Compound & System & Method & Remark & Result \\
\hline
reaction Ru(acac)3(g) + Al(CH3)3(g) → RuAl(s) + Hacac(g) + 3/2 CH3CCC(CH3)O(g) + CH3CHO(g) + 3/2 CO(g) + 1/2 H2(g) + 2 CH4(g) & Hacac: acetylacetone (enol), acac: acetylacetonate & r2SCAN+rVV10//rev-vdW-DF2 & this method missed its lab check, putting depositions too far uphill & electronic reaction energy 3.46 eV; reaction free energy with each gas at 1 bar (200 °C) -1.06 eV; reaction free energy with each gas at 1 bar (300 °C) -1.91 eV; reaction free energy with each gas at 1 bar (400 °C) -2.75 eV \\
I atom elimination from HfI$_4$ upon gas-phase electron capture to leave the HfI$_3$⁻ anion & - & CCSD(T)//ωB97X-D3(BJ) & not checked against measurements; a ground state's spin is unsure & thermochemical threshold energy at 0 K 2.21 eV \\
formation of MoCl$_3$ and HCl from MoCl$_4$ and a free H atom via gas-phase abstraction & - & PBE0-D3(BJ)//ωB97X-D3(BJ) & the same calculation in ωB97M-V missed its lab check on activation energies & activation enthalpy at 298 K (from separated reactants, quartet path) -12.0 kJ/mol \\
gas-phase dissociative ionization e⁻ + AlH(NHtBu) → AlH⁺ + NHtBu + 2 e⁻ & - & PBE0-D3(BJ)//ωB97X-D3(BJ) & not checked against measurements & thermochemical threshold energy at 0 K 10.98 eV \\
non-crystalline In–Ga–Zn oxide with [In]:[Ga]:[Zn] = 2:1:1 & O atom (bonded to 1 In and 3 Zn; 2.79 Å from the defect) at an O vacancy holding two H (charge +2; as one H on metal and a hydroxyl; the missing O was bonded to 1 In, 1 Ga and 1 Zn; nearest metals Ga at 1.8 Å, Zn at 2.1 Å, In at 2.1 Å, Ga at 3.0 Å and Zn at 3.6 Å) & r2SCAN & such values missed their lab check; a learned potential made the glass; includes a lasting rearrangement of the glass & quadrupole coupling C_Q of ¹⁷O 2.34 MHz; field-gradient asymmetry η 0.74 \\
amorphous SiO$_2$ (OH/Si = 1/6, modeled as Si$_{36}$O$_{75}$H$_6$) & one Ne atom, diffusion bottleneck in one simulation cell, ring of 7 Si + 7 O, center 2.01 Å from the nearest unperturbed host atom, closest contact d(Ne–H) = 2.16 Å & r2SCAN on r2SCAN+rVV10 geometries & not checked against measurements; the glass is a bond-switching model & barrier to permeation (highest point of the easiest path through the glass, relative to the free gas) 0.59 eV; barrier to diffusion (highest point of the easiest path through the glass, relative to the lowest site) 0.66 eV \\
non-crystalline Ga$_2$O$_3$ & O atom (bonded to 3 Ga; 3.22 Å from the defect) at an O vacancy holding one H (charge -1; as H on metal; the missing O was bonded to 3 Ga; nearest metals Ga at 1.1 Å, Ga at 1.6 Å, Ga at 2.5 Å, Ga at 3.1 Å and Ga at 3.4 Å) & r2SCAN & such values missed their lab check; a learned potential made the glass; metals trap two of the electrons, and in HSE06 such forms are almost never as stable as charge +1 & quadrupole coupling C_Q of ¹⁷O 5.94 MHz; field-gradient asymmetry η 0.12 \\
H-covered Si0.5Ge0.5(001)-2×1, strained to the lattice of Si (−2.0%) & reaction SiH4(g) + H* → SiH3* + H2(g) (exchange with a surface group; the molecule's Si atom gives one of its own H atoms to the leaving group, and takes the surface's) at a surface Si atom, 2.36 nm² cell & transition-state theory on RPBE//r2SCAN+rVV10 & not checked against measurements; one random arrangement of the alloy & log10 of the rate of crossing the barrier in s⁻¹ (from the gas at 1 Torr, per free site, 400 °C) -12.5; log10 of the rate of crossing the barrier in s⁻¹ (from the gas at 1 Torr, per free site, 600 °C) -8.3; log10 of the rate of crossing the barrier in s⁻¹ (from the gas at 1 Torr, per free site, 800 °C) -5.6; log10 of the rate of crossing the barrier in s⁻¹ (from the gas at 1 Torr, per free site, 1000 °C) -3.7 \\
the gas-phase dissociative electron attachment e⁻ + CH2SH → HSCH⁻ + H & parent molecule: sulfanylmethyl radical & B2GP-PLYP-D3(BJ)//ωB97X-D3(BJ) & not checked against measurements & thermochemical threshold energy at 0 K 3.34 eV \\
α-Al$_2$O$_3$ & substitutional C impurity at the Al site adjacent to a missing Al atom, charge -2, C3 symmetry, local vibrational mode: the 2nd highest of 2, mostly of atoms other than the defect's C & r2SCAN & its lab check passed, but had no case like this & harmonic wavenumber 1089 cm-1 \\
wet-etch step in which aqueous H$_2$F$_3$⁻ breaks the Si-Ge bond of the SiGe cluster model Si(GeH$_3$)(OH)$_2$-GeH$_3$ & 1 M etchant, 3 more waters treated explicitly, associative channel & LC-ωPBE-D3(BJ)/SMD//B3LYP-D4 & this method missed its lab check; ωB97M-V's barriers for Ge and SiGe are far above those from measured etch rates & Gibbs energy barrier at 25 °C (largest rise from the reactants or any minimum reached first) 58.7 kJ/mol; log10 of the Eyring rate per bond in s⁻¹ (25 °C, 1 mol/L of etchant) 2.5 \\
Sr and Si co-doped wurtzite AlN (8.33% and 8.33% of cation sites, respectively) & zero stress, one Al$_{40}$Sr$_4$Si$_4$N$_{48}$ special quasirandom structure (SQS) & HSE06 & - & longitudinal sound speed along c at open circuit 10.03 km/s \\
single Ru adatom on W(110) with Pb in a quarter of its top layer & - & PBEsol & the same calculation in r2SCAN+rVV10 missed its lab check on metal adatoms; the adatom is metastable, as it's lower once it enters or rearranges the surface; the added element's arrangement is assumed & adsorption energy from the free atom (negative if bound) -6.629 eV \\
CoSi$_2$(111) (bare, Si-Co-Si termination) & surface Co atom (bonded to 7 Si, and to Si of the adsorbate; 0.5 Å below the adsorbate-free surface's top heavy atom; one of 2 alike) beside reacted Si2H6 (split into SiH3 (on Co) and SiH3 (on Co and Si)), θ = 0.91 nm⁻² & RPBE ΔSCF on r2SCAN+rVV10 geometries & its lab check passed, but had no case like this; its calibration, in a metal, may not carry over; other products may be lower & core-level Co 2p3/2 binding energy (from the Fermi level, calibrated to one measured line) 778.59 eV \\
reaction [Ir(OH)$_2$(H$_2$O)$_4$]²⁺ ⇌ [Ir(OH)$_3$(H$_2$O)$_3$]⁺ + H⁺ in aqueous solution & - & r2SCAN-D4/SMD//B3LYP-D4 with 12 explicit outer waters & the same calculation in ωB97M-V/SMD missed its lab check; the method's mean absolute error on like measurements is 2.6 log units & pKa at 25 °C -0.3 \\
single O_Al defect in the first atomic layer of RhAl(110) (Al/Rh termination) & off-site relaxation of O & BEEF-vdW on rescaled rev-vdW-DF2 geometries & the same calculation in rev-vdW-DF2 missed its lab check on pure metals; metastable, as the impurity lies lower away from the site & substitution energy (O taken from gaseous H2O minus H2, Al returned to solid Al) 2.77 eV; segregation energy (from the like site 4.3 Å deep, negative if this site is favored) -2.46 eV \\
non-crystalline InGaZnO$_4$ & H atom (neighbours Zn at 1.61 Å (which has 4 O), Zn at 1.77 Å (4 O); nearest O at 2.41 and 2.44 Å) at interstitial H (charge -1; as H on metal; nearest metals Zn at 1.6 Å, Zn at 1.8 Å, In at 2.7 Å, In at 2.7 Å and Zn at 3.2 Å) & LAK on r2SCAN geometries & such values missed their lab check, which had only other elements; a learned potential made the glass; usually not the lowest form at this charge; includes a lasting rearrangement of the glass & quadrupole coupling C_Q of ²H 0.064 MHz; field-gradient asymmetry η 0.31 \\
hydrogen interstitial (H_i) in a-In-Ga-Zn-O with In:Ga:Zn = 5:1:3 & charge q = -1, H threefold coordinated to Zn at 1.68, 1.76 and 1.94 Å, with its closest O 2.44 Å away & r2SCAN & a learned potential made the glass; this method's wavenumbers just missed their lab check & highest harmonic wavenumber of H 1360 cm-1; Bader charge of H -0.43 e \\
zinc-blende SiC & substitutional As impurity at the C site, q = +1 & r2SCAN + T-matrix & not checked against measurements; the defect's scattering is probably a little low; a weak resonance can come from the cell's size & resonant phonon-scattering frequency 5.4 THz \\
Si-substituted Pca2₁ HfO$_2$, 6.25% of cation sites & coherent with the (111) plane of the polar phase at +2% biaxial strain, in its own most stable orientation, one SQS supercell (Hf$_{30}$Si$_2$O$_{64}$) & PBEsol & not checked against measurements; the polar phase is strongly distorted; the best-oriented polar phase is strongly distorted & energy relative to the polar Pca21 film 0.0 meV per formula unit \\
protolytic elimination of CH$_3$CHCH$_2$ from Ni(CH$_2$CHCH$_2$)$_2$ + CH$_3$OH to form Ni(CH$_2$CHCH$_2$)(CH$_3$O) in the gas phase & - & ωB97X-D3(BJ) & - & Ni-O distance (new bond in the first product) 1.74 Å; Ni-O Mayer bond order (new bond in the first product) 0.88; Hirshfeld charge on the Ni in the first product 0.21 e; H-C distance (new bond in the second product) 1.10 Å; H-C Mayer bond order (new bond in the second product) 0.96 \\
gaseous Rh(OH)3⁺ & doublet, cation of: trihydroxorhodium & ωB97X-D3(BJ) & - & Rh-O distance (center to ligand) 1.786 Å; smallest O-Rh-O angle 119 degrees; largest O-Rh-O angle 120 degrees \\
AlN(0001), with OH on three in four of the top Al atoms and H2O on the rest & band of the torsion of OH bonded to Al (mixed with the torsion of OH2 bonded to Al; one mode per cell), 1.0 nm² cell & r2SCAN+rVV10 & the slab has an unscreened polarization field; noisy force constants & share of the named motion in the band 59 % \\
amorphous Ru50Zr50 & without spin & RPBE on rescaled r2SCAN cells & not checked against measurements; a learned potential made the glass & density 8.55 g/cm³ \\